First-principles data

Within DFT (r2SCAN), PbFCl-type barium chloride fluoride is found to have a net spin moment of 0.00 Bohr magnetons per atom. Mg-ZIF with CH₃ at the 2-position and F at the 4- and 5-positions of the linker was studied in our DFT code (PBE-D3), where its bulk modulus K equals 4.56 GPa, its DC dielectric constant equals 2.04 and its density equals 0.973 g cm⁻³. vacancy (CN = 4 site) with a neighboring Si atom in HfO₂ (thickness 5 nm, 3.2 nm SiO₂ underlayer) was studied in VASP (PBEsol, Makov-Payne), where its memory window ΔV_th equals 4.12 V, its log10 retention time (s) equals 8.41 and its log10 of the erase time in seconds equals 0.314. Within DFT (r2SCAN), the (103) N₂SbTh₂ surface [I4/mmm] is found to have a surface energy γ of 0.83 J/m².